Calculated properties

## dissociation of adsorbed Ta(CH3)3 into adsorbed Ta(CH3)2 and CH3 on the Al-terminated Al3Ta(110) surface
harmonic transition-state theory on optB88-vdW//rev-vdW-DF2 results
remark: the same calculation in rev-vdW-DF2 missed its lab check on barriers; the saddle has no imaginary mode on a rigid slab
decadic logarithm of the forward rate coefficient in s⁻¹ at 200 °C: 7.4
decadic logarithm of the forward rate coefficient in s⁻¹ at 300 °C: 8.5
decadic logarithm of the forward rate coefficient in s⁻¹ at 400 °C: 9.2
log10 of the reverse rate constant in s⁻¹ at 300 °C, per site at unit coverages: 6.8